Computed values

When Ag2SiTe3 [Cm] is calculated with WC (remark: doubtful: it includes the strain energy of another functional's geometry), the heat of formation is 0.14 eV/atom.
We ran PBEsol on CsRb₂MnO₄ [I4̄2m] and found that its heat of formation is -1.70 eV/atom.
When Ti₂SnN [P6₃/mmc] is calculated with PBEsol, the heat of formation is -1.24 eV/atom.
We ran PBEsol on Ba₂RuHgO₆ [Fm3̄m] and found that its heat of formation is -1.63 eV/atom.
When Mn₈Ga [I4/mmm] is calculated with MACE-MPA-0 (machine-learned potential), the heat of formation is -0.04 eV/atom.
We ran r²SCAN on MgTiCdGa [Pmmm] and found that its heat of formation is -0.20 eV/atom.
When Cu₂ZnTiTe₄ [Aem2] is calculated with PBEsol, the heat of formation is -0.20 eV/atom.
We ran r²SCAN on Y₂ZnSi [P4/mmm] and found that its heat of formation is -0.52 eV/atom.
When ordered AlTe₀.₅S₀.₅ [P4/mmm] is calculated with MACE-MPA-0 (machine-learned potential), the heat of formation is -0.26 eV/atom.
When Y₂Pt₁₀Cd₃Ga [Amm2] is calculated with SCAN+rVV10 (remark: doubtful: it includes the strain energy of another functional's geometry), the heat of formation is -0.71 eV/atom.
We ran SCAN on α-B2O3 [P3121] (started as P3121) and found that its heat of formation is -2.62 eV/atom. Measurements on it find a formation enthalpy of -302 kcal/mol (α, hexagonal, 298 K).
When Rb₄HfSe₄ [I4̄2m] is calculated with HSE06, the heat of formation is -1.37 eV/atom.
We ran PBEsol on Cu₃BiSe₄ [I4̄2m] and found that its heat of formation is -0.16 eV/atom.
We ran LDA on Ti3MoSi4 [Pm] (remark: doubtful: it includes the strain energy of another functional's geometry) and found that its heat of formation is -0.73 eV/atom.
When Hf₄NiAs [P4/mcc] is calculated with HSE06, the heat of formation is -0.58 eV/atom.
When La₂Fe₄AsPN₂ [Amm2] (spins ferromagnetic) is calculated with HSE06 (remark: doubtful: it relaxed to a cell whose proportions differ from the given one's by over 8%), the heat of formation is -0.85 eV/atom.
We ran PBEsol on K₃SiCl₇ [P4/mbm] and found that its heat of formation is -1.62 eV/atom.
When MgRhCuZn [Pmmm] is calculated with SevenNet-l3i5 (machine-learned potential), the heat of formation is -0.34 eV/atom.
When MnPd₅Co₆ [Cmmm] is calculated with PBEsol, the heat of formation is 0.10 eV/atom.
We ran WC on W₅Ag₃ [C2/m] and found that its heat of formation is 0.63 eV/atom.
When Pd₂Au₂In₃Sn [Pmm2] is calculated with AM05 (remark: doubtful: it includes the strain energy of another functional's geometry), the heat of formation is -0.32 eV/atom.
We ran LDA on Mg3Cd2ZnTe6 [P-4m2] (remark: doubtful: it includes the strain energy of another functional's geometry) and found that its heat of formation is -0.57 eV/atom.
We ran PBEsol on Li₃PS₄ [I4̄2m] and found that its heat of formation is -0.95 eV/atom.
We ran PET-MAD-S 1.6+D3(BJ) (machine-learned potential) on Cl3F [Cmc21] and found that its heat of formation is -0.33 eV/atom.
When Cs₂PbO₂ [P1̄] is calculated with MACE-MPA-0 (machine-learned potential), the heat of formation is -1.34 eV/atom.
We ran RPA@r2SCAN on ScSi₂ [Cmcm] and found that its heat of formation is -0.45 eV/atom.
When Pb₂Sn₃HgTe₆ [C2/m] is calculated with r²SCAN, the heat of formation is -0.30 eV/atom.
We ran PBEsol on Pt₃Ir₂CuAl₆ [Cmmm] and found that its heat of formation is -0.82 eV/atom.
We ran PET-OMat-S (machine-learned potential) on BaEu₄Y₄ [I4/mmm] and found that its heat of formation is 0.13 eV/atom.
We ran OFR2 on As₂Sb₂Se₃Te₃ [Imm2] (remark: doubtful: it includes the strain energy of another functional's geometry) and found that its heat of formation is 0.06 eV/atom.
When C6H9BF3NO [P21/c] is calculated with vdW-DF-C09, the heat of formation is -0.76 eV/atom.
We ran optB88-vdW on CuSnF₆ [I4/m] (remark: doubtful: it includes the strain energy of another functional's geometry) and found that its heat of formation is -2.10 eV/atom.